1. PbAl2ZrO6 (10-10) [P-3m1], slab thickness = 11.9 Å: PBEsol surface formation energy -0.19 J m⁻²
2. Ba2NiCu (11-20) [R3m], slab thickness = 6.4 Å: PBEsol surface formation energy 0.58 J m⁻²
3. In4GaP2As3 (100) [C2], slab thickness = 18.7 Å: PBEsol surface formation energy 0.85 J m⁻²
4. OsBiSe (010) [P21/c], slab thickness = 12.8 Å: HISS surface formation energy 1.11 J m⁻²
5. RhCo4Al5 (101) [P4/mmm], slab thickness = 11.2 Å: r²SCAN+rVV10 (remark: doubtful: it includes the strain energy of another functional's geometry) surface formation energy 2.80 J m⁻²
6. TiNi3Zn2 (10-10) [P-3m1], slab thickness = 7.1 Å: HSE06 (remark: doubtful: it includes the strain energy of another functional's geometry) surface formation energy 1.97 J m⁻²
7. Pd3Al (101) [I4/mcm], slab thickness = 4.4 Å: r²SCAN surface formation energy 1.55 J m⁻²
8. InAl3As3Sb (11-20) [R3m], slab thickness = 4.2 Å: HSE06 surface formation energy 0.51 J m⁻²
9. Ag2HgGeSe2Te2 (110) [Fmm2], slab thickness = 15.3 Å: PET-OMAD-S (machine-learned potential) surface formation energy 0.23 J m⁻²
10. CoPt5 (10-10) [P-62m], slab thickness = 12.3 Å: r²SCAN surface formation energy 2.00 J m⁻²
11. CsNaHgTe2 (100) [I-4m2], slab thickness = 9.5 Å: SevenNet-l3i5 (machine-learned potential) surface formation energy 0.13 J m⁻²
12. TlCuZrSe3 (110) [Cmcm], slab thickness = 3.7 Å: r²SCAN surface formation energy 0.72 J m⁻²